Calculations on monoclinic Tl₂ZrSe₃ (No. 11) with r2SCAN+rVV10 yield a magnetic moment of 0.00 μB per atom. Calculations on RbPt3B2 (P6/mmm) with GGA-PBE yield a magnetic moment of 0.00 μB per atom. Calculations on rhombohedral V₂BAs (No. 166) with GGA-PBE yield a magnetic moment of 0.00 μB per atom. Calculations on monoclinic Na₂HfSe₃ (No. 12) with r2SCAN+D3 yield a magnetic moment of 0.00 μB per atom.